1. orthorhombic TiLu2O5 (Cmcm): r2SCANh net spin moment 0.00 μB/atom
2. (211) cubic NaK3O surface (Pm-3m): r2SCAN workfunction 2.12 eV
3. cubic CdSe (F-43m): r2SCAN+rVV10 incompressibility 54 GPa [measured: CdSe (P63mc): bulk modulus = 55 GPa]
4. (0001) hexagonal Ta3CsS6 surface (P63/mcm): r2SCAN workfunction 1.86 eV